| crystal | space group | system | theory | remark | result | observed |
|---|---|---|---|---|---|---|
| Ti4AlN2O | Amm2, orthorhombic | - | DFT (r2SCAN) | - | length of lattice vector a 11.84 Å; unit-cell edge length b 2.983 Å; cell length c 5.171 Å; density 4.774 g/cm³; ⟨d_NN⟩ 2.178 Å; average nearest-neighbor distance around N (CN = 6) 2.062 Å | - |
| Cd2SnSiO6 | R3, rhombohedral | point defect Al_{Sn}, sublattice concentration 1/4 | DFT (r2SCAN) | - | length of lattice vector a 5.163 Å; cell length c 14.81 Å; doped-site bond distance d_avg, averaged over the 6 nearest neighbours 1.934 Å; relative change in volume per atom -1.910 % | - |
| K2ZnSi2O6 | C2221 | N substituting for O (site 1 of 4), 1 in 24 | DFT (r2SCAN) | - | length of lattice vector a 6.280 Å; unit-cell edge length b 9.543 Å; cell length c 10.52 Å; doped-site bond distance d_avg, averaged over the 2 nearest neighbours 1.752 Å; relative change in volume per atom 0.515 % | - |
| 2H-NbS2 | P63/mmc, hexagonal | point defect Re_{Nb}, Re doping level: 12.5% | r²SCAN+D3(BJ) | - | length of lattice vector a 3.304 Å; cell length c 11.98 Å; doped-site bond distance d_avg, averaged over the 6 nearest neighbours 2.411 Å; relative change in volume per atom -1.211 % | - |
| CdGa4Sb4Se | Cm, monoclinic | point defect I_{Se}, sublattice concentration 1/4 | DFT (r2SCAN) | - | length of lattice vector a 7.560 Å; unit-cell edge length b 4.392 Å; cell length c 18.00 Å; doped-site bond distance d_avg, averaged over the 4 nearest neighbours 2.997 Å; relative change in volume per atom 2.540 % | - |
| YRhBi2 | C2/m | - | DFT (r2SCAN) | doubtful: the cells may differ in a second way, such as a distortion that only some of them made, so their differences needn't come from the stated change | length of lattice vector a 6.459 Å; unit-cell edge length b 6.446 Å; cell length c 10.09 Å | - |
| Mg2C | Fm-3m, cubic | - | hybrid DFT (HSE06) | - | length of lattice vector a 5.414 Å; density 2.537 g/cm³; ⟨d_NN⟩ 2.344 Å; average nearest-neighbor distance around Mg (CN = 4) 2.344 Å | density 2.503 g/cm³ (cubic) |
| ε-InSe | P-6m2, hexagonal | point defect Ni_{In} (site 2 of 2), sublattice concentration 1/16 | r²SCAN+D3(BJ) | - | length of lattice vector a 4.024 Å; cell length c 16.46 Å; doped-site bond distance d_avg, averaged over the 4 nearest neighbours 2.381 Å; relative change in volume per atom -2.385 % | - |
| HfZrSe3Te | C2/m | - | r²SCAN+D3(BJ) | - | length of lattice vector a 12.91 Å; unit-cell edge length b 7.646 Å; cell length c 9.091 Å | - |
| Ti2CrCo | Fm-3m, cubic | point defect Mn_{Ti}, sublattice concentration 1/16 | DFT (r2SCAN) | doubtful | length of lattice vector a 6.008 Å; doped-site bond distance d_avg, averaged over the 8 nearest neighbours 2.563 Å; relative change in volume per atom -0.726 % | - |
| TiO | P-62m | Sr substituting for Ti (6-fold site), 1 in 18 | DFT (r2SCAN) | - | length of lattice vector a 5.043 Å; cell length c 2.909 Å; doped-site bond distance d_avg, averaged over the 6 nearest neighbours 2.305 Å; relative change in volume per atom 4.098 % | - |
| In2Al2NAs3 | Amm2, orthorhombic | - | DFT (r2SCAN) | - | length of lattice vector a 4.012 Å; unit-cell edge length b 7.858 Å; cell length c 11.05 Å | - |
| Si2CN4 | Aea2, orthorhombic | point defect Ni_{Si}, Ni doping level: 25% | DFT (r2SCAN) | - | length of lattice vector a 5.569 Å; unit-cell edge length b 13.97 Å; cell length c 4.957 Å; doped-site bond distance d_avg, averaged over the 4 nearest neighbours 1.880 Å; relative change in volume per atom 3.604 % | - |
| AuAlClBr3 | - | S substituting for Br (site 2 of 3) in a sheet, 1 in 18 | DFT (r2SCAN) | - | length of lattice vector a 6.407 Å; unit-cell edge length b 6.884 Å; height difference Δz between the highest and lowest atoms 3.912 Å; doped-site bond distance d_avg, averaged over the 2 nearest neighbours 2.243 Å; change in the in-plane area per atom -1.044 % | - |
| Cu2HgBr3I | P1, triclinic | point defect Te_{I}, sublattice concentration 1/5 | DFT (r2SCAN) | - | length of lattice vector a 5.942 Å; unit-cell edge length b 5.976 Å; cell length c 6.983 Å; doped-site bond distance d_avg, averaged over the 3 nearest neighbours 2.537 Å; relative change in volume per atom -0.024 % | - |
| CaCu9Cd2 | P4/mbm, tetragonal | - | DFT (r2SCAN) | - | length of lattice vector a 8.300 Å; cell length c 5.028 Å; density 8.023 g/cm³; ⟨d_NN⟩ 2.549 Å; separation of the closest pair of atoms 2.441 Å | - |
| TaNbO5 | P2/m | - | DFT (r2SCAN) | - | length of lattice vector a 6.215 Å; unit-cell edge length b 3.782 Å; cell length c 7.337 Å | - |
| PbTi3O7 | P21/m, monoclinic | - | DFT (r2SCAN) | - | length of lattice vector a 6.609 Å; unit-cell edge length b 3.805 Å; cell length c 10.76 Å | - |
| In3Al4AsSb6 | R3m | - | DFT (r2SCAN) | - | length of lattice vector a 4.436 Å; cell length c 76.16 Å | - |
| Ti3MoC2N2 | C2 | - | DFT (r2SCAN) | - | length of lattice vector a 6.055 Å; unit-cell edge length b 8.655 Å; cell length c 4.271 Å; density 6.094 g/cm³; ⟨d_NN⟩ 2.106 Å; average nearest-neighbor distance around Ti (CN = 6) 2.145 Å | - |
| BaHf2O5 | C2/m, monoclinic | - | DFT (r2SCAN) | - | length of lattice vector a 18.24 Å; unit-cell edge length b 4.098 Å; cell length c 9.807 Å | - |
| ScPdIn5 | P4/mmm, tetragonal | point defect Ta_{Sc}, sublattice concentration 1/4 | DFT (r2SCAN) | - | length of lattice vector a 4.633 Å; cell length c 7.189 Å; doped-site bond distance d_avg, averaged over the 14 nearest neighbours 3.211 Å; relative change in volume per atom -1.178 % | - |
| Sr2Bi2O2Te3 | C2/m, monoclinic | - | DFT (r2SCAN) | - | length of lattice vector a 14.43 Å; unit-cell edge length b 4.297 Å; cell length c 9.746 Å | - |
| ordered GaTe0.25Se0.75 | Pmn21, orthorhombic | point defect Ge_{Ga} (site 3 of 4), sublattice concentration 1/16 | r²SCAN+D3(BJ) | - | length of lattice vector a 3.863 Å; cell length c 6.649 Å; doped-site bond distance d_avg, averaged over the 4 nearest neighbours 2.548 Å; relative change in volume per atom 0.552 % | - |